Calculated properties

crystal & space group & functional & cell volume per atom [Å3/atom] \\
\hline
CsRbLi2Zn2S4 & C2 & optB88-vdW & 23.1 \\